{"formula": "Pb₃CoMn₂", "sg": "Cmmm", "xc": "DFT-r2SCAN", "density [g/cm3]": 9.93, "decomposition energy (negative if stable) [meV atom⁻¹]": 267, "cohesive energy [eV/atom]": 3.11}